## Nb3CN2 (space group P-6m2)
SCAN results
density of states within about 0.4 eV of the Fermi level: 0.407 states/eV per atom

## Ru3IrO8 (space group #10)
DFT (LDA) results
density of states within about 0.4 eV of the Fermi level: 0.555 states/eV per atom

## Al2Cu (space group #164), neutral interstitial C atom (C_i), 27 atoms per supercell
DFT (LDA) results
density of states within about 0.4 eV of the Fermi level: 0.294 states/eV per atom

## Pt3Al7 (space group #229), Al-site Ge (Ge_Al) (4-fold site), dopant: Ge, 3.57%
DFT (LDA) results
density of states within about 0.4 eV of the Fermi level: 0.243 states/eV per atom

## NbW2S6, S-site Bi (Bi_S) (next to 1 Nb and 2 W) in a sheet, 1 out of 30
DFT (r2SCAN) results
density of states within about 0.4 eV of the Fermi level: 0.301 states/eV per atom

## NaAlSi (space group #129), neutral Si vacancy (V_Si), 24-atom supercell at +0.75% (001) epitaxial strain
SCAN results
density of states within about 0.4 eV of the Fermi level: 0.171 states/eV per atom

## W (space group Im-3m)
MS2 results
density of states within about 0.4 eV of the Fermi level: 0.454 states/eV per atom

## ordered W0.5Mo0.5C (space group #25), Mo-site Nb (Nb_Mo), dopant: Nb, 25%
DFT (PBE) results
density of states within about 0.4 eV of the Fermi level: 0.267 states/eV per atom

## Mn2Al5 (space group P4/mbm), Zn substituting for Mn, 12.5% Zn
DFT (PBEsol) results
density of states within about 0.4 eV of the Fermi level: 0.502 states/eV per atom
spin polarisation near the Fermi level: -14.18 %
net spin moment of the cell: 12.18 μB
largest spin moment on one atom: 2.018 μB

## MoRu (space group #187)
DFT (PBE) results
density of states within about 0.4 eV of the Fermi level: 0.971 states/eV per atom

## HfZr4C2N3 (space group #8)
DFT (r2SCAN) results
density of states within about 0.4 eV of the Fermi level: 0.237 states/eV per atom

## CoAl7 (space group #2), Co-site Ni (Ni_Co), 1 out of 4
DFT (PBEsol) results
density of states within about 0.4 eV of the Fermi level: 0.442 states/eV per atom